First-principles data

compound	symmetry	system	theory	calculated direct gap E$_g$,dir [eV]	experiment
Sr$_3$CaS$_4$	P4/mmm	-	HSE	3.439	-
GaAlPSb	P3m1	-	HISS+SOC	0.940	-
Pb$_3$O$_4$	Pbam	(100)-plane biaxial strain: -0.75%	M06-SX	2.691	-
monoclinic InSe	C2/m	-	HSE06+D3(BJ)	1.956	InSe (layered): smallest direct gap 1.42 eV (optical)